BaCa2PbS (space group P4/mmm) was studied in WC, where its formation energy from the elements equals -1.15 eV/atom.